DFT results

According to HSE06 on r²SCAN geometries, an O atom (neighbours Ga at 1.81 Å (which has 4 O), Ga at 1.91 Å (4 O), Ga at 2.01 Å (6 O); 3.63 Å from the defect) at an O vacancy (charge 0; the missing O was bonded to 3 Ga; nearest metals Ga at 1.4 Å, Ga at 1.8 Å, Ga at 2.2 Å, Ga at 3.4 Å and Ga at 3.4 Å) in amorphous In-Ga oxide (In:Ga = 1:5) (remark: such values missed their lab check; a learned potential made the glass) has a quadrupole coupling C_Q of ¹⁷O of 5.62 MHz and a field-gradient asymmetry η of 0.53. According to r²SCAN+rVV10, a shorted metal-ferroelectric-metal structure of Pca2_1 Hf$_{0.5}$Zr$_{0.5}$O$_{2}$(001) with W(110) as top and bottom electrodes (bcc tungsten constrained to the film's in-plane cell, ordered alloy 8 cationic layers thick held at +1% biaxial strain, one domain, sharp interfaces, polarization defined against the cubic fluorite parent) (remark: not checked against measurements) has an out-of-plane electric field in the film (negative if it opposes the polarization) of 3.1 MV/cm. According to HSE06 on r²SCAN geometries, an In atom (bonded to 6 O; to 5 O without the defect; 3.28 Å from the defect) at interstitial H (charge -1; as a hydroxyl; nearest metals Ga at 2.5 Å, In at 2.5 Å, In at 2.9 Å, In at 2.9 Å and Ga at 2.9 Å) in In-Ga-O in the amorphous phase (In:Ga at. ratio 2:1) (remark: such values missed their lab check, which had only other elements; a learned potential made the glass; metals trap two of the electrons, and in HSE06 such forms are almost never as stable as charge +1; includes a lasting rearrangement of the glass) has a quadrupole coupling C_Q of ¹¹⁵In of -353 MHz. At the rev-vdW-DF2 level, the reaction SiClCH3* → SiCH3* + Cl* on Co/Si-terminated CoSi2(110) (remark: this method missed its lab check) shows an activation barrier from the adsorbed reactant of 0.23 eV. According to DD-PBE0 on HSE06 geometries, a nearest-neighbor S$_\text{Ge}$–V$_\text{Ge}$ pair in alpha-Ge (at the measured lattice, charge -1, spin 1/2, about Cs symmetry, nucleus: Ge with 3 Ge at 2.48 to 2.53 Å, with the most spin, mean of 2 alike) (remark: probably depends on the cell's size; sensitive to the k-mesh; the isotropic part lacks core polarization) has an isotropic ⁷³Ge hyperfine coupling a of -148 MHz and an axial ⁷³Ge hyperfine coupling b (A∥ = a + 2b) of -5.19 MHz. According to rev-vdW-DF2, the reaction Rh(acac)(CO)2(g) → Rh(s) + CH2C(OH)CHCO(g) + 1/2 C2H2(g) + 2 CO(g) + H2(g) (acac: acetylacetonate) (remark: this method missed its lab check, putting depositions too far uphill) has an electronic reaction energy of 5.05 eV, a reaction free energy with each gas at 1 bar (200 °C) of 2.16 eV, a reaction free energy with each gas at 1 bar (300 °C) of 1.65 eV and a reaction free energy with each gas at 1 bar (400 °C) of 1.14 eV. At the r²SCAN on r²SCAN+rVV10 geometries level, an N atom (bonded to 2 H and N, and to Hf of the surface; one of 2 alike) of intact adsorbed N2H4 on F/a-HfO$_{2}$ at 6.7 F atoms nm⁻² (adsorbed at an areal density of 0.84/nm²) (remark: one small patch, and a learned potential made the glass; the surface is metastable, as it has a lower form; a bond of the surface opens) shows a Bader charge of N (ground state) of -0.84 e, a Bader charge of N (with the core hole, counting its charge) of -0.96 e and an adsorbate's gain of Bader electrons with the core hole (which overstates the charge transfer) of 0.20. According to HSE06+D3(BJ)//r²SCAN+rVV10, a cluster of 4 tin atoms on a bare (10-10)-oriented wurtzite ZnO substrate (no reaction with the surface) (remark: the same calculation in r2SCAN+rVV10 missed its lab check) has an energy of the heaped or upright form less the flat-lying form of 0.77 eV.